Calculated properties

tetragonal BaAgSF [P4/nmm, No. 129] was studied in HSE06, where its calculated band gap equals 2.5 eV.

orthorhombic RbBi3O4Br2 [Amm2, No. 38] was studied in r2SCANh, where its net magnetic moment equals 0.0 μB per atom.

cubic copper(I) sulfide was studied in r2SCAN, where its density equals 6.26 g/cm³, its energy above competing phases equals 97 meV/atom and its cohesive energy equals 3.71 eV/atom. Experiment gives it a density of 5.6 g/cm³ (β, cubic CaF2 type). Experiment gives Cu2S (phase not stated) a cohesive energy of 3.55 eV per atom (heats of formation).

Within r2SCAN+U, tetragonal iron(II) oxide (FeO) [P4_2/mmc, No. 131] is found to have an energy above competing phases of 65 meV/atom.

Tl2CO3 [Cm] was studied in r2SCAN, where its net magnetic moment equals 0.0 μB per atom.

Within HSE06, monoclinic K4PbO3 [P2_1, No. 4] is found to have a calculated least direct gap of 3.62 eV.

Within r2SCAN with spin-orbit coupling, self-consistent, trigonal CrWF6 [P312, No. 149] is found to have a self-consistent anisotropy constant K in r2SCAN of -11.74 MJ/m³ and a self-consistent anisotropy energy per magnetic atom in r2SCAN of -3.609 meV.

orthorhombic W2SeSI2 [Imm2, No. 44] was studied in optB86b-vdW, where its volume equals 24 Å³ per atom.

Within r2SCAN, orthorhombic LaPtIn4 [Cmcm, No. 63] is found to have a density of 9.10 g/cm³, an energy above competing phases of -21 meV/atom, a cohesive energy of 3.90 eV/atom and a states at Fermi level of 0.31 per eV per atom.

Within r2SCAN, rhombohedral Ba3Gd2Sc2O9 [R32, No. 155] is found to have a largest atomic moment of 6.82 μB, a magnetisation of 0.00 T and a lead of parallel spins over the best other order of -4 meV per magnetic atom.

Within r2SCAN+U+rVV10, orthorhombic WBrCl2 [Cmcm, No. 63] is found to have a volume of 27 Å³ per atom.

Within an estimate of Eu²⁺'s light (r2SCAN+U ΔSCF and a learned potential's force constants, scaled to measurement), monoclinic BaLa2O4 [Cc, No. 9] is found to have an estimated energy of Eu²⁺'s 5d-4f emission of 1.55 eV.

Within r2SCAN, LiAg2F4 [C2/c] is found to have a volume of 14 Å³ per atom.

rhombohedral K4ZnBi2 [R-3m, No. 166] was studied in PBE, where its calculated band gap equals 0.4 eV.

cubic GdPt4In [F-43m, No. 216] was studied in PBEsol, harmonic, where its lowest optical phonon at Γ (negative if imaginary) by PBEsol equals -34 cm⁻¹, its highest phonon at Γ without the LO shift by PBEsol equals 244 cm⁻¹, its lowest phonon among the waves that double the cell (negative if imaginary) by PBEsol equals -38 cm⁻¹, its most imaginary phonon (negative, or 0 if there is none) by PBEsol equals -38 cm⁻¹ and its top of the phonon spectrum by PBEsol equals 244 cm⁻¹.

Within r2SCAN, monoclinic NaGeB3 [Cm, No. 8] is found to have a formation energy of -0.1 eV per atom.

tetragonal potassium peroxochromate (K3Cr(O2)4) [I-42m, No. 121] was studied in r2SCAN+U, where its density equals 2.91 g/cm³ and its energy above competing phases equals 172 meV/atom. Experimentally, K3Cr(O2)4 (I-42m) has a density of 2.89 g/cm³ (tetragonal).

tetragonal Li2MgSiSe4 [I-4, No. 82] was studied in HSE06, where its net magnetic moment equals 0.0 μB per atom.

cubic Na2Pb3 [P4_132, No. 213] was studied in r2SCAN, where its volume equals 29 Å³ per atom.

Within r2SCAN+rVV10, tetragonal Ba3Yb2O5Cl2 [I4/mmm, No. 139] (remark: the magnetic order is undecided) is found to have a largest atomic moment of 0.92 μB, a magnetisation of 0.00 T and a lead of parallel spins over the best other order of -1 meV per magnetic atom.

Within DD-r2SCANH with spin-orbit coupling, tetragonal Cs2CaF4 [I4/mmm, No. 139] is found to have a calculated band gap of 11.3 eV.

Within PBE, orthorhombic Y4Au5Sb3 [Amm2, No. 38] is found to have a density of 9.22 g/cm³, an energy above competing phases of 87 meV/atom, a cohesive energy of 4.14 eV/atom and a states at Fermi level of 0.30 per eV per atom.

orthorhombic YNiSi3 [Cmmm, No. 65] was studied in r2SCAN, where its density equals 4.74 g/cm³, its energy above competing phases equals -12 meV/atom, its cohesive energy equals 5.26 eV/atom and its states at Fermi level equals 0.24 per eV per atom.

Within PBE, orthorhombic CaCoH5 [Immm, No. 71] is found to have a formation energy of -0.2 eV per atom.

Within r2SCAN+U, tetragonal K2FeCl5 [P4/mmm, No. 123] is found to have a largest atomic moment of 4.02 μB, a magnetisation of 0.00 T and a lead of parallel spins over the best other order of -117 meV per magnetic atom.

Within r2SCAN linear response, Monte Carlo, cubic LiNiCr4S8 [F-43m, No. 216] (transition: Curie) is found to have a Curie temperature by linear response of 462 K.

Within r2SCAN, orthorhombic La2Sn5 [Cmmm, No. 65] is found to have a formation energy of -0.6 eV per atom.

Li2CuHfO4 [C2/m] was studied in r2SCAN, where its calculated band gap equals 1.4 eV.

Within r2SCAN, Mg7Rh [Im-3m] is found to have a net magnetic moment of 0.0 μB per atom.

hexagonal boron nitride (BN) [P6_3/mmc, No. 194] was studied in r2SCAN, where its density equals 2.21 g/cm³ and its cohesive energy equals 6.87 eV/atom. Measurements on BN (P63/mmc) find a density of 2.25 g/cm³ (hexagonal, theoretical) and a cohesive energy of 6.6 eV per atom (hexagonal).

Within r2SCAN+rVV10, avogadrite (potassium fluoroborate) [Pnma, No. 62] is found to have a calculated band gap of 9.3 eV.

Within an optimally tuned hybrid (PBE-based, with a spin-orbit correction), monoclinic RbBi2F7 [C2/m, No. 12] is found to have a calculated excess of the least direct gap over the band gap, by the optimally tuned hybrid of 0.48 eV.